First-principles data

We ran MACE-MPA-0+D3(BJ) (machine-learned potential) on a (10-10)-oriented surface of ordered Sn0.5Si0.5C (P63mc) (slab thickness = 14.5 Å) and found that its surface energy is 1.29 J/m².